Simulation summary

r2SCAN+rVV10 shifted to the HSE06 gap run on C15H14Cl2CuN6O2 (P-1) finished: direct absorption onset at α = 1 μm⁻¹ = 3.62 eV, calculated excess of the optical onset over the energy gap = 0.57 eV, direct absorption onset at α = 10 μm⁻¹ = 4.87 eV, direct absorption coefficient at 589 nm = 0.00 per μm, ideal PCE at 0.5 μm absorber thickness (direct transitions only) = 0.9 %
r²SCAN run on In5Ag5Ba2 (Amm2) finished: interband part of Im ε(ω) at a photon energy of 3 eV = 11, interband part of Im ε(ω) at a photon energy of 5 eV = 3.7
r2SCAN+rVV10 run on MnCu3Te4 (P-43m) finished: elastic modulus c11 = 54.2 GPa, elastic modulus c12 = 32.7 GPa, elastic modulus c44 = 18.9 GPa
r²SCAN run on SrLa2O4 (Cmcm) finished: a-axis electron effective mass = 0.65 m₀, me*[010] = 0.88 m₀, effective electron mass in the c direction = 1.5 m₀